{"compound": "Ta3Si2", "space_group": "P4/mbm", "method": "r2SCAN", "average Bader volume of Ta [Å^3]": 15.3, "average Bader volume of Si [Å^3]": 16.1}
{"compound": "Mn4CuAlC2", "space_group": "#187", "method": "r2SCAN", "average Bader volume of Mn [Å^3]": 10.5, "average Bader volume of Cu [Å^3]": 14.9, "average Bader volume of Al [Å^3]": 13.6, "average Bader volume of C [Å^3]": 9.2}
{"compound": "Mg2ZrRh", "space_group": "#99", "method": "r2SCAN", "absorption cross section per unit volume of a small sphere in water from 400 to 700 nm [μm²/μm³]": 14, "absorption cross section per unit volume of a small sphere in water from 700 to 1350 nm [μm²/μm³]": 5.3}
{"compound": "Ba4AuS3", "space_group": "Pmmm", "method": "r²SCAN+rVV10", "magnetization M [μB/atom]": 0.04}
{"compound": "C4H20MnN4O18V6", "space_group": "#2", "method": "r²SCAN+U+rVV10", "C44 [GPa]": 18.7, "C55 [GPa]": 23.0, "C66 [GPa]": 17.9, "C14 [GPa]": 1.5, "C15 [GPa]": 0.4, "C16 [GPa]": -4.5}
{"compound": "CaPt4As6", "space_group": "C2/c", "method": "r2SCAN", "Pt 5d electron count per atom (filled states)": 8.9, "band center ε_5d − E_VBM of occupied Pt states [eV]": -3.61, "As 4s electron count per atom (filled states)": 1.7, "band center ε_4s − E_VBM of occupied As states [eV]": -11.21, "As 4p electron count per atom (filled states)": 3.5, "band center ε_4p − E_VBM of occupied As states [eV]": -3.71}
{"compound": "Ge5Te4S", "space_group": "#44", "method": "r²SCAN+rVV10", "Vzz(S) [×10²¹ V/m²]": 4.36, "S-site field-gradient asymmetry parameter": 0.90, "magnitude of the S quadrupole coupling constant [MHz]": 7.32, "highest ν_NQR(S) [MHz]": 4.13}
{"compound": "Sc2WC3", "space_group": "#55", "method": "r2SCAN", "enthalpy of formation [eV atom⁻¹]": -0.46}